Computed values

trigonal CsScCdBr$_{6}$ (#149) was studied in PET-MAD-S 1.6 (machine-learned potential), where its C$_{44}$ equals 6.11 GPa, its isotropic Poisson ratio (VRH) equals 0.344, its longitudinal wave speed c$_{L}$ in a polycrystal equals 2.632 km s⁻¹, its transverse acoustic velocity v$_{T}$ in polycrystalline form equals 1.283 km s⁻¹ and its θ$_{D}$ from the mean sound velocity equals 126.8 K.

monoclinic Cu$_{2}$HgSnSeTe$_{3}$ (#8) was studied in r²SCAN, where its electronic density of states near the Fermi level (within about 0.2 eV) equals 0.061 states/eV per atom, its G$_{H}$ equals 20.53 GPa, its Young's modulus (Voigt–Reuss–Hill average) equals 54.33 GPa, its isotropic Poisson ratio (VRH) equals 0.323, its longitudinal wave speed c$_{L}$ in a polycrystal equals 3.465 km s⁻¹ and its transverse acoustic velocity v$_{T}$ in polycrystalline form equals 1.772 km s⁻¹.